DFT results

| Crystal | Symmetry | Case | Method | Energy of cleavage [J/m2] |
|---|---|---|---|---|
| As2 Se3 | No. 14 | freestanding sheet, 2-layer | PBE+D3(BJ) | 0.5 |
| BiSbTe2Se | R3m | sheet, 1 layer | DFT-LDA | 0.3 |
| hafnium vanadium telluride HfVTe4 | No. 10 | freestanding sheet, 2-layer | PBE+D3(BJ) | 0.6 |
| calcium lead iodide CaPb3I8 | No. 164 | freestanding sheet, layer number N = 1 | PET-OMat-S+D3(BJ) (machine-learned potential) | 0.2 |
| S2 Se2 Sn1 Zr1 | No. 6 | freestanding sheet, 2-layer | PBE+D3(BJ) | 0.4 |
| tin copper oxide Sn2CuO3 | No. 129 | freestanding sheet, layer number N = 1 | DFT-LDA | 0.5 |
| Bi1 Sb1 Te3 | No. 11 | freestanding sheet, 2-layer | PBE+D3(BJ) | 0.4 |
| S3 Si1 Zn1 | No. 160 | freestanding sheet, layer number N = 1 | PBE+D3(BJ) | 0.4 |